Simulation summary

DFT (r2SCAN) predicts that the Rh2Ni (001) surface in Pmmn, no. 59 (15.5 Å thin film) has an average distance from each atom to its closest neighbor of 2.513 Å, a film thickness (nucleus to nucleus) of 14.10 Å and a shortest interatomic distance of 2.468 Å.
PBEsol+DMFT gives the (100) surface of YFe2GeP in I4mm (7.7 Å film) a highest long-lived on-site d-electron moment in the paramagnetic (PM) phase of 1.280 μ_B, a largest instantaneous d-shell moment m_inst of 2.024 μ_B and a ratio of the quasiparticle effective mass to the band mass of 2.185.
rVV10 predicts that NiSeS in R-3m, no. 166 has an elastic tensor component C33 of 58.41 GPa, an elastic tensor component C44 of 14.44 GPa and a Poisson's ratio (Hill) of 0.352.
PET-OMAD-S (machine-learned potential) predicts that substitutional niobium on the vanadium site (next to 4 Al, 1 Mn and 9 V) in V4MnAl in P4/mmm, no. 123 (substituted fraction x = 1/16) (remark: doubtful: it relaxed to a cell whose proportions differ from the given one's by over 8%) has a substitution energy of 0.2 eV.